Computed values

crystal  system  method  r(Ru–F) for the bond being broken [angstrom]  order of the breaking ruthenium-fluorine bond from Mayer analysis  r(Si–I) for the bond being broken [angstrom]  order of the breaking silicon-iodine bond from Mayer analysis  Ru-I distance (forming bond) [angstrom]  Mayer bond index for the forming Ru-I bond
transition state for gas-phase ligand exchange between RuOF4 and SiH2I2 to give RuOF3I and SiH2FI  on the singlet potential energy surface  ωB97X-D3(BJ)  1.97  0.53  2.53  0.85  2.70  0.75